Formula, System, Functional, Remark, ΔE of ligand uptake [eV]
"fluorinated m-ZrO₂(1̄11), F areal density 18.0 × 10¹⁴ cm⁻²", "reaction Zr* + F* + Si(CH3)3(OCH3)(g) → Zr(OCH3)* + SiF(CH3)3(g) at a top Zr atom (originally bonded to 6 F; already out on the surface, 6.4 Å from its lattice site), restructured surface, 1.33 nm² supercell", HSE06-D3(BJ)//r2SCAN+rVV10, "not checked against measurements; includes a rearrangement of the surface; the surface has many rebuilt forms, and lower ones may exist; the surface is metastable, as it has a lower form", -0.21
HfF₄ (1̄11) surface, "reaction Hf(NMe2)2* + F* + HNMe2(g) → Hf(NMe2)3* + HF(g) at a top Hf atom (originally bonded to 6 F), simulation cell with a 1.78 nm² cross-section parallel to the surface", r2SCAN+rVV10, not checked against measurements; a state may be metastable, 1.12
5-coordinated surface site of ScF₃ (100), "reaction Sc(NH2)2* + F* + NH3(g) → Sc(NH2)3* + HF(g) at a top Sc atom (originally bonded to 5 F), simulation cell with a 1.62 nm² cross-section parallel to the surface", ωB97M-V//r2SCAN+rVV10, not checked against measurements; a state may be metastable; includes a rearrangement of the surface, 1.50